tetragonal molybdenum disilicide (MoSi₂) [I4/mmm, #139], interstitial S, most favorable site, S coordination: 3 Si + 3 Mo, host Si off-lattice / r2SCAN / energy quantum of the softest of the three localised sulfur vibrations with the host held fixed 41 meV / S LVM energy (middle of 3 modes, fixed host) 47 meV / highest vibrational mode energy ħω of S (host atoms fixed) 60 meV